At the PBE+D3(BJ) level, a sheet of In2SeS (space group P3m1) (3 layers) shows a conduction-band effective mass of 0.17 mₑ.
At the WC level, InP shows a conduction-band effective mass of 0.04 mₑ. In experiments on it, the electron mass is 0.077 m_e (at Γ).